{"compound": "NbSSe", "space_group": "R3m", "method": "r2SCAN+rVV10", "near-Fermi-level density of states (DOS, window half-width ≈ 0.2 eV) [states/eV per atom]": 0.828, "Fermi-surface average of vF [10⁵ m/s]": 2.504}
{"compound": "SrNaIn2", "space_group": "Fm-3m", "system": "-2.4% uniaxial deformation along [110], cell otherwise fixed", "method": "WC", "near-Fermi-level density of states (DOS, window half-width ≈ 0.2 eV) [states/eV per atom]": 0.511, "Fermi-surface average of vF [10⁵ m/s]": 8.006}
{"compound": "Cu3Au-type Pt3Sn", "method": "optB88-vdW", "near-Fermi-level density of states (DOS, window half-width ≈ 0.2 eV) [states/eV per atom]": 0.292, "Fermi-surface average of vF [10⁵ m/s]": 2.947, "Hill-averaged shear modulus GH [GPa]": 58.39, "VRH-averaged elastic modulus E [GPa]": 159.5, "elastic constant C11 [GPa]": 257.9, "elastic constant C12 [GPa]": 169.1}
{"compound": "Li2PdAl", "space_group": "F-43m", "method": "LDA", "near-Fermi-level density of states (DOS, window half-width ≈ 0.2 eV) [states/eV per atom]": 0.359, "Fermi-surface average of vF [10⁵ m/s]": 8.581, "Drude ħω_p (rms average over x, y and z) [eV]": 7.514, "direction-averaged ρλ [10⁻¹⁶ Ω m²]": 8.069}
{"compound": "Zr2Ta3C5", "space_group": "C2/m", "system": "+2.25% (001) biaxial strain", "method": "PBEsol", "near-Fermi-level density of states (DOS, window half-width ≈ 0.2 eV) [states/eV per atom]": 0.299, "E(ε) − E(0) [meV/atom]": 22.64, "avg. in-plane stress (+ = tension) [GPa]": 13.45}
{"compound": "Ca2LaCP", "space_group": "P4mm", "system": "-1.5% biaxial strain in the (001) plane", "method": "WC", "near-Fermi-level density of states (DOS, window half-width ≈ 0.2 eV) [states/eV per atom]": 0.075}
{"compound": "CdZn2As2", "space_group": "P-42m", "method": "PBE", "remark": "doubtful", "near-Fermi-level density of states (DOS, window half-width ≈ 0.2 eV) [states/eV per atom]": 0.157}
{"compound": "Mn2NCl", "space_group": "P3m1", "system": "-1.2% (0001) biaxial strain", "method": "PBE", "near-Fermi-level density of states (DOS, window half-width ≈ 0.2 eV) [states/eV per atom]": 0.575, "Fermi-surface average of vF [10⁵ m/s]": 2.051, "spin polarization around the Fermi energy [%]": 27.29, "maximum site-projected spin moment [μB]": 3.260, "E(ε) − E(0) [meV/atom]": 4.391, "avg. in-plane stress (+ = tension) [GPa]": -4.378}
{"compound": "MgBNi3", "space_group": "Pm-3m", "method": "vdW-DF2", "near-Fermi-level density of states (DOS, window half-width ≈ 0.2 eV) [states/eV per atom]": 0.776}
{"compound": "Ga3Li", "space_group": "Pm-3m", "method": "PBE", "remark": "doubtful", "near-Fermi-level density of states (DOS, window half-width ≈ 0.2 eV) [states/eV per atom]": 0.400, "Fermi-surface average of vF [10⁵ m/s]": 10.79}
{"compound": "LiOs2CuO6", "space_group": "R32", "method": "PBE+U", "near-Fermi-level density of states (DOS, window half-width ≈ 0.2 eV) [states/eV per atom]": 0.636}
{"compound": "SrFeCO2", "space_group": "P4/mmm", "system": "-4.5% uniaxial deformation along [001]", "method": "PBEsol", "near-Fermi-level density of states (DOS, window half-width ≈ 0.2 eV) [states/eV per atom]": 0.341, "spin polarization around the Fermi energy [%]": -8.84, "maximum site-projected spin moment [μB]": 1.752, "longitudinal stress in uniaxial tension (+) or compression (−) [GPa]": -21.66}
{"compound": "MoCrC2", "space_group": "P-3m1", "method": "r2SCAN", "near-Fermi-level density of states (DOS, window half-width ≈ 0.2 eV) [states/eV per atom]": 0.433, "Fermi-surface average of vF [10⁵ m/s]": 3.009}
{"compound": "antiperovskite Sc3BPb", "system": "[110], [001] shear strain component = +4.5%", "method": "PBE", "near-Fermi-level density of states (DOS, window half-width ≈ 0.2 eV) [states/eV per atom]": 0.280, "E(ε) − E(0) [meV/atom]": 7.645, "shear stress τ [GPa]": 2.643}
{"compound": "GaAl3P4", "space_group": "Pmm2", "method": "LDA", "near-Fermi-level density of states (DOS, window half-width ≈ 0.2 eV) [states/eV per atom]": 0.184}
{"compound": "BaSrNbTiO6", "space_group": "P4mm", "system": "+2.4% (001) biaxial strain", "method": "revPBE", "near-Fermi-level density of states (DOS, window half-width ≈ 0.2 eV) [states/eV per atom]": 0.215}
{"compound": "rock-salt LaAs", "space_group": "Fm-3m", "system": "+3% biaxial strain in the (001) plane", "method": "vdW-DF-cx", "remark": "doubtful", "near-Fermi-level density of states (DOS, window half-width ≈ 0.2 eV) [states/eV per atom]": 0.101}
{"compound": "Pb2SbVO6", "space_group": "Pmm2", "method": "SCAN", "near-Fermi-level density of states (DOS, window half-width ≈ 0.2 eV) [states/eV per atom]": 0.149, "spin polarization around the Fermi energy [%]": 68.72, "maximum site-projected spin moment [μB]": 1.286}
{"compound": "CoCuAl", "space_group": "Imma", "system": "at 12 GPa", "method": "PBEsol", "near-Fermi-level density of states (DOS, window half-width ≈ 0.2 eV) [states/eV per atom]": 0.603, "spin polarization around the Fermi energy [%]": -36.86, "maximum site-projected spin moment [μB]": 0.907}
{"compound": "Fe4N (tetrairon nitride)", "space_group": "Pm-3m", "system": "constrained to the V4N lattice", "method": "PBE", "near-Fermi-level density of states (DOS, window half-width ≈ 0.2 eV) [states/eV per atom]": 0.850, "spin polarization around the Fermi energy [%]": -69.62, "maximum site-projected spin moment [μB]": 3.036, "measured": "unstrained Fe4N (Pm-3m): ordered moment 3 μB (for Fe, corner site, approximate)"}
{"compound": "Ti4HfCN4", "space_group": "R3m", "method": "PBEsol", "near-Fermi-level density of states (DOS, window half-width ≈ 0.2 eV) [states/eV per atom]": 0.366}
{"compound": "SnMoSSe3", "space_group": "P3m1", "method": "PBEsol", "near-Fermi-level density of states (DOS, window half-width ≈ 0.2 eV) [states/eV per atom]": 0.359}
{"compound": "Ir2Si", "space_group": "P6_3/mmc", "system": "constrained to the Ni2Si lattice", "method": "WC", "near-Fermi-level density of states (DOS, window half-width ≈ 0.2 eV) [states/eV per atom]": 0.350}
{"compound": "TaVP2", "space_group": "Imm2", "method": "PBEsol", "remark": "doubtful", "near-Fermi-level density of states (DOS, window half-width ≈ 0.2 eV) [states/eV per atom]": 0.207}